SevenNet-l3i5+D3(BJ) (machine-learned potential) gives HfSn3S2Se6 (P3m1, trigonal) a lowest Γ-point phonon frequency excluding acoustic modes (imaginary reported as negative) of 15.42 1/cm.